Calculated properties

NbW3S6Te2 [P3m1] by PBEsol+DMFT => largest paramagnetic-state d-shell local moment at long times 0.208 μB, largest unscreened (instantaneous) d-shell local moment 1.690 μB
Mg2NiO4 [Imma], Pt substituting for Ni, 1 in 4 by PBEsol => energy of substitution 0.10 eV
ordered AgSn0.5Si0.5Te2 [Fmm2], point defect Ag(Sn)^0, 32-atom cell, from the pure elements by PBEsol => defect formation energy 0.30 eV
CdPb2SeTe2 [Imm2], (010) facet, 9.3 Å film by MS-PBEl => E_vac − E_VBM 4.41 eV